Within r2SCAN+rVV10, Y2ScNi2Bi5 [P21/m] is found to have a volume per atom of 25.6 Å3/atom.

Within DFT (r2SCAN), a (1 2 0) slab of CdCr₃S₄ [Pmn2₁] (remark: perhaps lowered by a distortion) is found to have an E_surf of 0.46 J m-2.

Be₂CON₂ [Pmn2₁] was studied in r2SCAN+rVV10, where its density equals 2.85 g/cm3, its decomposition energy (negative if stable) equals 21 meV/atom and its cohesive energy equals 6.07 eV per atom.

Within r2SCAN+U, CuNi₂CrO₆ [P1] is found to have a volume per atom of 10.6 Å3/atom.